Simulation summary

Compound, Space group, Theory, Volume-normalized absorption cross section of a small nanosphere in water (400–700 nm) [μm²/μm³], Volume-normalized absorption cross section of a small nanosphere in water (700–1350 nm) [μm²/μm³]
LaPd6In6, Immm, DFT-r2SCAN, 20, 4.8
Ba3Zn2Ge4, C2/m, DFT-r2SCAN, 13, 5.1
La2Pd3Zn2, Cmcm, DFT-r2SCAN, 18, 5.4
ZrWB2, Amm2, DFT-r2SCAN, 14, 3.6